Computed values

Within GGA-PBE, Li(i)⁰ in Zn2SnGeO6 [R3] (40-atom cell) is found to have a maximum host-atom displacement of 0.423 Å. F(i)⁰ in CuPt-ordered GaAlAs2 [R3m] (28-atom cell) was studied in GGA-PBEsol, where its maximum host-atom displacement equals 0.288 Å. Zr(i)⁰ in cubic ZrC (54-atom cell) was studied in r²SCAN, where its maximum host-atom displacement equals 0.407 Å. Ta(i)⁰ in La2TaNbO8 [P2] (24-atom cell) was studied in r²SCAN, where its maximum host-atom displacement equals 0.299 Å.